Calculated properties

Au2ZnGa3 in P4_2/mcm, #132 / DFT-HSE06 (remark: doubtful: it includes the strain energy of another functional's geometry) / formation energy -0.21 eV atom⁻¹
MnFe3Co3Pt in P4mm, -2% biaxial strain in the (001) plane / DFT-HSE06 (remark: not the ground state) / DOS within ~0.2 eV of EF 0.307 states/eV per atom / spin polarisation in the vicinity of the Fermi level -27.99 % / highest spin moment of any atom 4.087 μ_B
ordered Ga0.25In0.75P0.5Sb0.5 in Amm2, #38 / DFT-HSE06 (remark: doubtful: it includes the strain energy of another functional's geometry) / formation energy -0.22 eV atom⁻¹
MgCl2, ultrathin sheet, in-plane strain: -0.5%, biaxial / HSE12s / electron affinity 1.68 eV
CaPt4In2Sn in R-3m / DFT-r2SCAN / DOS within ~0.2 eV of EF 0.339 states/eV per atom
CSe2 in P6_3/mmc, #194 / rVV10 / volume per atom 17.2 Å3/atom
TiPt4Cu in F-43m, #216, lattice parameters set to TiCo4Cu values / MACE-MPA-0 (machine-learned potential) / bulk modulus B 809 GPa
Pb3ZnSe2Te2 in Pmm2, #25 / MS-B86bl (remark: doubtful) / conduction-band effective mass 0.22 mₑ
C5RuSe5 in C2/c, #15 / M08-SO / calculated Eg (direct) 4.087 eV
BaAg2 in P6/mmm, #191 / PET-OMAD-S (machine-learned potential) / G_VRH 15.25 GPa / Young's modulus (Voigt–Reuss–Hill average) 39.76 GPa / Poisson's ratio (Hill) 0.304 / isotropic aggregate VP 2.805 km s⁻¹ / isotropic aggregate VS 1.489 km s⁻¹ / Debye temperature (elastic) 162.3 K
Ti2ZrRuN4 in P-6m2 / HSE12 / volume per atom 10.3 Å3/atom
Au3Sc3S3Te2Se in Cm, #8, lattice parameters set to Au3In3S3Te2Se values / DFT-HSE06 / calculated Eg (direct) 0.166 eV
ordered Ti0.75Zr0.25S0.75Se1.25 in Cm, #8 / r2SCAN+D3(BJ) / mean distance between the titanium site and the 6 closest atoms 2.514 Å
TaNbTe in P4mm, #99 / MACE-MPA-0 (machine-learned potential) (remark: doubtful: it includes the strain energy of another functional's geometry) / formation energy -0.26 eV atom⁻¹
Zr4W in I4/m, #87 / DFT-r2SCAN / DOS within ~0.2 eV of EF 1.166 states/eV per atom
ordered Mg0.8Zn0.2Se0.2Te0.8 in Cm, #8, +2.25% equibiaxial strain in (001) / DFT-PBEsol / mh* (harmonic average over directions) 0.394 mₑ / E_strain 4.776 meV/atom / mean in-plane stress σ∥ (positive = tensile) 1.103 GPa
C6H4Br2O2Se in Pc, #7, P = 0.5 GPa / rVV10 / calculated band gap 2.50 eV
Ca5P8 in C2/m, #12, +1% equibiaxial strain in (001) / DFT-r2SCAN / conduction-band effective mass 0.50 mₑ
La2NiGa4Ge2 in I4/mmm, #139 / vdW-DF2 / volume per atom 23.6 Å3/atom
ScTi2MnO6 in R3, #146 / DFT-HSE06 (remark: doubtful: the run may have ended in a false, metastable or unconverged electronic or spin state) / magnetic moment per atom 0.40 Bohr magnetons per atom
Ti6NiPt in Pm-3, #200 / PET-OMat-S (machine-learned potential) (remark: without LO-TO splitting) / highest Γ-point phonon frequency 313 cm-1
C12H4Cl4S4 in P2_1/c, #14, P = 4 GPa / HSE06+D3(BJ) / conduction-band effective mass 5.44 mₑ
Y3Ni2MnAl3 in P-62m, #189, -1.5% equibiaxial strain in (0001) / MS-B86bl / DOS within ~0.2 eV of EF 0.647 states/eV per atom / spin polarisation in the vicinity of the Fermi level 15.35 % / highest spin moment of any atom 3.062 μ_B
In2Al2NAs3 in Cmmm / DFT-r2SCAN / formation energy 0.08 eV atom⁻¹